| Crystal | Symmetry | Case | Method | Distance from the As atom to its nearest neighbour, S (charge 0) [Å] | Displacement of the As atom from the lattice site (charge 0) [Å] | Distance from the As atom to its nearest neighbour, S (charge -1) [Å] | Displacement of the As atom from the lattice site (charge -1) [Å] | Distance from the As atom to its nearest neighbour, S (charge -2) [Å] | Displacement of the As atom from the lattice site (charge -2) [Å] |
|---|---|---|---|---|---|---|---|---|---|
| zinc-blende ZnS | F-43m | As on Zn's site | DD-RSH-CAM | 2.39 | 0.79 | 2.41 | 0.88 | 2.46 | 1.33 |